Q: What does HSE06 give for barium strontium zirconium oxide (BaSrZr$_2$O$_6$) (#44)?
A: The formation energy per atom is -3.41 eV per atom.